Simulation summary

Q: What does r²SCAN give for Ni_Ge in zinc-blende Ge0.5Si0.5 (F-43m)?
A: The closest nickel–silicon distance, charge state 0 is 2.19 angstrom, the displacement of Ni from the lattice site in charge state 0 is 0.19 angstrom, the closest nickel–silicon distance, charge state -1 is 2.19 angstrom, the displacement of Ni from the lattice site in charge state -1 is 0.15 angstrom, the closest nickel–silicon distance, charge state -2 is 2.17 angstrom and the displacement of Ni from the lattice site in charge state -2 is 0.08 angstrom.